First-principles data

According to LDA, the Ruddlesden-Popper phase Sr2TiO4 (stress-free, space group I4/mmm, the ideal Ruddlesden-Popper cell's axes a ≤ b, single domain at 0 K and fixed strain) (remark: the same calculation in r2SCAN+rVV10 missed its lab check) has a ΔD/(ε0 ΔE) along b between E = ±1 MV/cm of 65.8, a field-induced polarization along b at 1 MV/cm of 5.74 μC cm⁻² and a Wst (1 MV/cm, E ∥ b) of 2.82 J/cm³.
According to PBEsol, rutile TiO2 with 1 Mg_Ti and 1 V_O per 8-f.u. cell (monodomain (001) epilayer, 0% biaxial strain, most stable arrangement identified, sp. gr. Cm, ideal rutile crystal axes a ≤ b, constant-strain conditions at 0 K) (remark: the same calculation in r2SCAN+rVV10 missed its lab check; the cell is polar, so this may be a frozen ferroelectric's response; undoped rutile TiO2 comes out much too soft) has a relative permittivity normal to the film between −1 and +1 MV/cm of 119, a change in out-of-plane polarization from 0 to 1 MV/cm, for the stiffer sign of the field of 10.32 μC cm⁻² and an out-of-plane energy storage density at 1 MV/cm (stiffer polarity) of 4.79 J/cm³.
At the PBEsol level, Ruddlesden-Popper-type Sr2TiO4 with zirconium substituting for 2 of the titanium atoms in 4 formula units (lowest arrangement found, stress-free, space group P21/c, the ideal Ruddlesden-Popper cell's axes a ≤ b, single domain at 0 K and fixed strain) (remark: the same calculation in r2SCAN+rVV10 missed its lab check) shows a ΔD/(ε0 ΔE) along b between E = ±1 MV/cm of 41.1, a field-induced polarization along b at 1 MV/cm of 3.55 μC cm⁻² and a Wst (1 MV/cm, E ∥ b) of 1.77 J/cm³.
According to PBEsol, the Ruddlesden-Popper phase Ca2TiO4 ((001) layer, +2% equibiaxial strain, P42/ncm monodomain, Ruddlesden-Popper aristotype axes a ≤ b, constant-strain conditions at 0 K) (remark: the same calculation in r2SCAN+rVV10 missed its lab check) has a relative permittivity normal to the film between −1 and +1 MV/cm of 18.4, an out-of-plane polarization change ΔP⊥ under an applied field of 1 MV/cm of 1.54 μC cm⁻² and an out-of-plane energy storage density at 1 MV/cm of 0.77 J/cm³.
According to PBEsol, Be-substituted rocksalt MgO (1 Be_Mg per 16-f.u. cell) ((001) film clamped to the lattice of NbN, space group Cm, pseudocubic axes a ≤ b, single domain at 0 K and fixed strain) (remark: not checked against measurements; r2SCAN+rVV10 misses the rise in permittivity seen in real (Be,Mg)O films) has a relative permittivity normal to the film between −1 and +1 MV/cm of 8.07, a change in out-of-plane polarization from 0 to 1 MV/cm, for the stiffer sign of the field of 0.62 μC cm⁻² and an out-of-plane energy storage density at 1 MV/cm (stiffer polarity) of 0.31 J/cm³.
At the PBEsol level, rutile TiO2 with 1 Nd for Ti and 1 F for O in 8 formula units (lowest arrangement found, stress-free, space group P1, the ideal rutile cell's axes a ≤ b, single domain at 0 K and fixed strain) (remark: the same calculation in r2SCAN+rVV10 missed its lab check; the rutile cell is partly reconstructed; the cell is polar, so this may be a frozen ferroelectric's response; undoped rutile TiO2 comes out much too soft) shows a large-signal permittivity along c over ±1 MV/cm of 47.4, a dielectric polarization induced by a c-axis bias of 1 MV/cm of the stiffer polarity of 4.07 μC cm⁻², an electrostatic energy density stored under a c-axis field of 1 MV/cm in the stiffer sense of 2.02 J/cm³, an electric polarisation induced by a 1 MV/cm field in the more polarisable sense of the c axis of 4.14 μC cm⁻² and an electrostatic energy density stored under a field of 1 MV/cm applied in the softer sense of the c axis of 2.07 J/cm³.
At the PBEsol level, anatase-type TiO2 with Ti-site co-doping by 1 Al and 1 Sb per 16 formula units (lowest arrangement found, stress-free, space group Pmm2, the ideal anatase cell's axes a ≤ b, single domain at 0 K and fixed strain) (remark: the same calculation in r2SCAN+rVV10 missed its lab check) shows a ΔD/(ε0 ΔE) along b between E = ±1 MV/cm of 51.3, a field-induced polarization along b at 1 MV/cm of 4.45 μC cm⁻² and a Wst (1 MV/cm, E ∥ b) of 2.22 J/cm³.
According to LDA, TiO2:Sc,F (rutile, 2 Sc_Ti + 2 F_O in 8 f.u.) (minimum-energy configuration among those tried, relaxed to σ = 0, SG P1, ideal rutile axes a ≤ b, one domain, 0 K, constant strain) (remark: the same calculation in r2SCAN+rVV10 missed its lab check; the cell is polar, so this may be a frozen ferroelectric's response; undoped rutile TiO2 comes out much too soft) has a ΔD/(ε0 ΔE) along a between E = ±1 MV/cm of 65.3, an electric-field-induced polarisation at 1 MV/cm along the stiffer of the ±a directions of 5.53 μC cm⁻², a stored energy density at 1 MV/cm along a (stiffer field polarity) of 2.74 J/cm³, an a-axis polarisation induced by a field of 1 MV/cm in the more polarisable sense of 5.85 μC cm⁻² and an energy-storage density W at E = 1 MV/cm (E ∥ a, softer sense) of 2.95 J/cm³.
According to LDA, rutile TiO2 with 2 Bi_Ti and 1 V_O per 16-f.u. cell (clamped single-domain crystal at 0 K, lowest-energy atomic arrangement found, optimized at zero stress, space group Cm, referred to ideal rutile axes a ≤ b) (remark: the same calculation in r2SCAN+rVV10 missed its lab check; the rutile cell can't hold a distortion that may lower it; seems to include a switch that may be irreversible; the cell is polar, so this may be a frozen ferroelectric's response; undoped rutile TiO2 comes out much too soft) has a large-signal permittivity along c over ±1 MV/cm of 291, a dielectric polarization induced by a c-axis bias of 1 MV/cm of the stiffer polarity of 13.86 μC cm⁻², an electrostatic energy density stored under a c-axis field of 1 MV/cm in the stiffer sense of 5.79 J/cm³, an electric polarisation induced by a 1 MV/cm field in the more polarisable sense of the c axis of 37.48 μC cm⁻² and an electrostatic energy density stored under a field of 1 MV/cm applied in the softer sense of the c axis of 12.15 J/cm³.
At the PBEsol level, an anatase TiO2/GeO2 (001) superlattice (1 and 1 cation planes in turn, stress-free, space group I-4m2, the ideal anatase cell's axes a ≤ b, single domain at 0 K and fixed strain) (remark: the same calculation in r2SCAN+rVV10 missed its lab check) shows a relative permittivity perpendicular to the layers, evaluated between ±1 MV/cm of 13.1, an induced polarization P_ind (1 MV/cm, E ⊥ layers) of 1.08 μC cm⁻² and a dielectric energy density under a field of 1 MV/cm applied normal to the layers of 0.54 J/cm³.
At the LDA level, rutile TiO2 with 2 Ga_Ti and 1 V_O per 8-f.u. cell (lowest-energy configuration found, (110) film under +2% biaxial strain, space group P1, ideal rutile axes with a ≤ b, single domain, constant strain, 0 K) (remark: the same calculation in r2SCAN+rVV10 missed its lab check; for one orientation of the dopants; the cell is polar, so this may be a frozen ferroelectric's response; undoped rutile TiO2 comes out much too soft) shows a relative permittivity normal to the film between −1 and +1 MV/cm of 50.1, a change in out-of-plane polarization from 0 to 1 MV/cm, for the stiffer sign of the field of 4.27 μC cm⁻² and an out-of-plane energy storage density at 1 MV/cm (stiffer polarity) of 2.09 J/cm³.
At the LDA level, a perovskite BaTiO3 supercell of 8 formula units with 2 Ba replaced by Y and another 1 Ba removed (lowest arrangement found, stress-free, space group P4mm, pseudocubic axes a ≤ b ≤ c, single domain at 0 K and fixed strain) (remark: the same calculation in r2SCAN+rVV10 missed its lab check; functionals give different forms of the perovskite cell; the cell is polar, so this may be a frozen ferroelectric's response) shows a ΔD/(ε0 ΔE) along b between E = ±1 MV/cm of 55.7, a field-induced polarization along b at 1 MV/cm of 4.84 μC cm⁻² and a Wst (1 MV/cm, E ∥ b) of 2.41 J/cm³.
At the r2SCAN+rVV10 with PBEsol's Born charges and ε∞ level, the perovskite modification of SrTiO3 ((111) film clamped to the lattice of BaSnO3, space group Cc, pseudocubic axes a ≤ b ≤ c, single domain at 0 K and fixed strain) (remark: this method missed its lab check; the cell is polar, so this may be a frozen ferroelectric's response; omits the quantum motion that keeps real SrTiO3 non-polar) shows a relative permittivity normal to the film between −1 and +1 MV/cm of 32.6, a change in out-of-plane polarization from 0 to 1 MV/cm, for the stiffer sign of the field of 2.79 μC cm⁻² and an out-of-plane energy storage density at 1 MV/cm (stiffer polarity) of 1.40 J/cm³.
According to PBEsol, perovskite SrSnO3 ((110) film at +2% biaxial strain, space group Pnma, pseudocubic axes a ≤ b, single domain at 0 K and fixed strain) (remark: not checked against measurements) has a relative permittivity normal to the film between −1 and +1 MV/cm of 16.4, an out-of-plane polarization change ΔP⊥ under an applied field of 1 MV/cm of 1.37 μC cm⁻² and an out-of-plane energy storage density at 1 MV/cm of 0.69 J/cm³.
According to LDA, perovskite BaTiO3 with 4 Sn for Ti in 8 formula units (one quasi-random cell, stress-free, space group Cc, pseudocubic axes a ≤ b ≤ c, single domain at 0 K and fixed strain) (remark: the same calculation in r2SCAN+rVV10 missed its lab check; the cell is polar, so this may be a frozen ferroelectric's response) has a ΔD/(ε0 ΔE) along a between E = ±1 MV/cm of 34.4, an electric-field-induced polarisation at 1 MV/cm along the stiffer of the ±a directions of 2.72 μC cm⁻², a stored energy density at 1 MV/cm along a (stiffer field polarity) of 1.34 J/cm³, an a-axis polarisation induced by a field of 1 MV/cm in the more polarisable sense of 3.19 μC cm⁻² and an energy-storage density W at E = 1 MV/cm (E ∥ a, softer sense) of 1.66 J/cm³.
At the LDA level, anatase TiO2:Ca (2 Ca replacing Ti, 2 O vacancies, 8-formula-unit cell) (lowest-energy configuration found, relaxed to zero stress, space group P-1, parent anatase axes with a ≤ b, single domain at 0 K and constant strain) (remark: the same calculation in r2SCAN+rVV10 missed its lab check; the anatase cell is probably only metastable; the anatase cell is partly reconstructed) shows a large-signal permittivity along c over ±1 MV/cm of 15.4, a c-axis induced polarization at E = 1 MV/cm of 1.27 μC cm⁻² and a Wst (1 MV/cm, E ∥ c) of 0.63 J/cm³.